Zn20Ge2Si18AsN39 in P1, no. 1, element: As, hole: whole
functional: r2SCAN, with a whole hole
first inflection point of the As K-edge with a full core hole: 11886.3 eV
photon energy of the first As K-edge NEXAFS peak (FCH): 11895.8 eV
absorption cross-section at the first As K-edge peak with a full core hole: 0.0248 Mb
As K-edge XANES main peak position with a full core hole: 11895.8 eV